DFT results

amorphous SiO2 with 4.1 OH/nm², HfCl4 adsorbed on a full inhibitor layer of trimethoxy(phenyl)silane (bound by SiPh(OMe)3 + H* → SiC8H11O2* + CH4O; 2.1 per nm²), 1.45 nm² cell by r2SCAN+rVV10 (remark: not checked against measurements; one patch of a glass that a learned potential made; the slab has a lower form) => molecular ΔE_ads (negative for binding) -1.46 eV
amorphous Si3N4 with surface densities of 4.3 NH2 and 4.3 NH per nm², HfCl4 adsorbed on a full inhibitor layer of butanoic acid (bound by nPrCOOH + NH2* → C4H7O2* + NH3; 4.3 per nm²), 1.16 nm² cell by rev-vdW-DF2//r2SCAN+rVV10 (remark: not checked against measurements; one patch of a glass that a learned potential made; the slab has a lower form) => molecular ΔE_ads (negative for binding) -0.88 eV